{"compound": "ZrTi2GeO8", "space_group": "Cm", "method": "DFT-HSE06", "calculated largest energy gap near the Fermi level [eV]": 4.128, "calculated E_gap (HOMO-LUMO) [eV]": 4.128}
{"compound": "KNaCdSnS₄", "space_group": "C2, No. 5", "method": "DFT-PBEsol", "remark": "doubtful: it relaxed to a cell whose proportions differ from the given one's by over 8%", "V/N [A^3/atom]": 26}
{"compound": "ordered ReSe₀.₅Te₁.₅", "space_group": "P1̄, No. 2", "method": "DFT-HSE06", "calculated largest energy gap near the Fermi level [eV]": 0.920, "calculated E_gap (HOMO-LUMO) [eV]": 0.920}
{"compound": "Ni₂AuCu", "space_group": "P4mm, No. 99", "system": "Pt replacing Ni (PtNi) (12-fold site), sublattice concentration 1/16", "method": "DFT-PBEsol", "density of states within about 0.4 eV of the Fermi energy [states/eV per atom]": 1.067, "spin polarization near EF [%]": -45.83, "maximum spin magnetic moment on a single atom [μ_B]": 0.534}
{"compound": "Pd₂Ni₂Zn₃", "space_group": "R3̄m, No. 166", "system": "(001) surface plane, 12.0 Å thick layer", "method": "DFT-HSE06", "E_vac − EF [eV]": 4.6}
{"compound": "La2Rh2Pd", "system": "(100) film, about 9 Å thick (on the ordered crystal's own axes), with Lu for the outermost La", "method": "DFT-HSE06", "E_vac − EF [eV]": 3.6}
{"compound": "NaTaN2", "space_group": "I-42d", "system": "neutral Na vacancy, 32-atom cell", "method": "r²SCAN+D3(BJ)-ATM", "total spin magnetic moment of the cell [μ_B]": 1, "maximum spin magnetic moment on a single atom [μ_B]": 0.142}
{"compound": "KHgTlTe", "space_group": "F4̄3m, No. 216", "system": "(110) surface plane, 5.7 Å thick layer", "method": "DFT-HSE06", "remark": "doubtful: the cells may differ in a second way, such as a distortion that only some of them made, so their differences needn't come from the stated change", "IP [eV]": 4.0}
{"compound": "rhombohedral BiFeO3", "space_group": "R3c", "system": "Zn substituting for Bi, 1 in 6", "method": "DFT-HSE06", "remark": "doubtful: it includes the strain energy of another functional's geometry", "substitutional energy [eV]": 1.5}
{"compound": "NiHfAs2", "space_group": "P4/nmm", "system": "(100) surface, 3.8 Å film", "method": "DFT (LDA)", "density of states within about 0.2 eV of the Fermi energy [states/eV per atom]": 0.680}
{"compound": "MgPdGa", "space_group": "Pnma, No. 62", "system": "(100) surface plane, 5.8 Å thick layer", "method": "r²SCAN+rVV10+SOC", "calculated band gap [eV]": 0.0}
{"compound": "Nb₅Fe", "space_group": "C2/m, No. 12", "method": "DFT-PBEsol", "density of states within about 0.4 eV of the Fermi energy [states/eV per atom]": 0.858, "spin polarization near EF [%]": 1.50, "Voigt–Reuss–Hill shear modulus [GPa]": 59.82, "Hill-averaged Young's modulus [GPa]": 162.8, "largest normal-mode wavenumber at the simulation cell's Brillouin-zone center [1/cm]": 250.6, "maximum spin magnetic moment on a single atom [μ_B]": 0.447}
{"compound": "LiH₂SeI", "space_group": "Pmma, No. 51", "system": "neutral H self-interstitial (Hᵢ), 40-atom supercell, elemental reference states", "method": "DFT-r2SCAN", "energy of formation [eV]": 1.2}
{"compound": "α-MgCl₂", "system": "nanosheet, number of layers: 4", "method": "rev-vdW-DF2", "electron effective mass m* [m₀]": 0.36}
{"compound": "MgAgP", "space_group": "F-43m", "system": "(110) surface, 4.3 Å film", "method": "HSE12s", "IP [eV]": 4.5}
{"compound": "Zn₂VO₄", "space_group": "C2/m, No. 12", "method": "DFT-PBEsol", "V/N [A^3/atom]": 11}
{"compound": "Sr₈In₂P", "space_group": "P1̄, No. 2", "method": "TASK", "density of states within about 0.4 eV of the Fermi energy [states/eV per atom]": 0.626}
{"compound": "Ag₂AlTe₃", "space_group": "Cc, No. 9", "system": "(010) surface plane, 19.9 Å thick layer", "method": "HISS", "calculated band gap [eV]": 0.0}
{"compound": "Co4NiAl3", "space_group": "Cmmm", "method": "SevenNet-0 (machine-learned potential)", "remark": "doubtful: the cell and its end members may not have kept one structure", "energy of mixing ΔE_mix (reference states: Co₅Al₃ and Ni₅Al₃, both in space group Cmmm) [meV atom⁻¹]": 23.06}
{"compound": "Ga8PAs7", "space_group": "R3", "system": "Ge substituting for Ga (site 2 of 4), 1 in 16", "method": "DFT (LDA)", "substitutional energy [eV]": 0.9}
{"compound": "PbB2Se4", "space_group": "I422", "system": "Sb substituting for Se, 1 in 16", "method": "DFT (LDA)", "calculated largest energy gap near the Fermi level [eV]": 1.078, "calculated E_gap (HOMO-LUMO) [eV]": 0.000}
{"compound": "NbCuAl", "space_group": "I4mm", "system": "(100) surface, 4.3 Å film", "method": "DFT-PBEsol", "E_vac − EF [eV]": 4.1}
{"compound": "Rb3RhF6", "space_group": "P-1", "system": "neutral Rb vacancy (7-fold site), 30-atom cell, from the pure elements", "method": "r²SCAN+D3(BJ)", "energy of formation [eV]": 4.0}
{"compound": "CdCN₂", "space_group": "R3̄m, No. 166", "system": "Pt replacing Cd (PtCd), sublattice concentration 1/16", "method": "N12-SX", "calculated largest energy gap near the Fermi level [eV]": 2.070, "calculated E_gap (HOMO-LUMO) [eV]": 2.070, "total spin magnetic moment of the cell [μ_B]": 2, "maximum spin magnetic moment on a single atom [μ_B]": 1.278}